Computed values

| crystal | symmetry | functional | energy of formation [eV per atom] |
|---|---|---|---|
| CaCdPb | P-62m, no. 189 | r2SCAN | -0.5 |
| Li6Mn2O7 | C2/c, no. 15 | r2SCAN+U | -2.1 |
| GaZr6N3 | P21/m, no. 11 | r2SCAN | -1.3 |
| ScRh3As | I4mm, no. 107 | r2SCAN | -0.7 |
| Dy2InTe | Cmcm, no. 63 | r2SCAN | -1.1 |
| Y2Rh2Zn | Immm, no. 71 | r2SCAN+rVV10 | -0.8 |
| Sc2SnTe4 | C2/m, no. 12 | r2SCAN+rVV10 | -1.1 |
| Co3Ir | P-6m2, no. 187 | r2SCAN | 0.1 |
| ScAgPo2 | P-3m1, no. 164 | r2SCAN+rVV10 | -0.7 |
| CaZn2Si2 | C2/m, no. 12 | r2SCAN+rVV10 | -0.3 |
| BeGeAsP | Cc | r2SCAN+rVV10 | -0.3 |
| Cd3BeTe4 | P-43m, no. 215 | r2SCAN+rVV10 | -0.5 |